Computed values

GAM predicts that mcbirneyite (Cu3V2O8) (remark: doubtful: the moment doesn't fit the electron count, so bands are partly filled on this k-mesh) has a maximum spin magnetic moment on a single atom of 0.502 μB.